1. TaRuIrCo in Pmmm, orthorhombic, +2.4% uniaxial deformation along [010]: DFT-PBE calculated E_gap 0.00 eV